Simulation summary

compound	system	theory	remark	ΔE$_{TS}$ with reactants at infinite separation as reference [eV]
hydroxylated m-HfO$_2$(-111) (2.3 terminal OH nm⁻², 2.3 bridging OH nm⁻²)	reaction O-H* + Mn(EtCp)2 → O-Mn(EtCp)* + EtCpH (first ligand exchange), 1.31 nm² cell	ωB97M-V//r2SCAN+rVV10	r2SCAN+rVV10 missed its lab check on barriers; a lower path may exist; crowded by its periodic images; the gas's spin state is unsure	-0.98